Task: estimate the r2SCAN+rVV10 with HSE06 band edges result for benitoite-type BaTiSi3O9(0001) on top of cubic GaAs(111)B.
Answer: valence band offset ΔEv (positive if lower in GaAs) -3.11 eV and conduction band offset ΔEc (positive if lower in GaAs) 0.655 eV

Q: What does r2SCAN+rVV10 with HSE06 band edges give for Pm-3m SrTiO3(100) on P213 ZrOS(100), fit 2?
A: The valence band offset ΔEv (positive if lower in ZrOS) is -1.84 eV and the conduction band offset ΔEc (positive if lower in ZrOS) is -1.98 eV.

Task: estimate the r2SCAN+rVV10 with HSE06 band edges result for orthorhombic Te2SO7(010) on top of hexagonal BaAgSb(11-20).
Answer: valence band offset ΔEv (positive if lower in BaAgSb) -4.29 eV and conduction band offset ΔEc (positive if lower in BaAgSb) 0.181 eV

Q: What does r2SCAN+rVV10 with HSE06 band edges give for tetragonal RbN3(001) on top of cubic Ge(100)?
A: The valence band offset ΔEv (positive if lower in Ge) is -3.10 eV and the conduction band offset ΔEc (positive if lower in Ge) is 1.79 eV.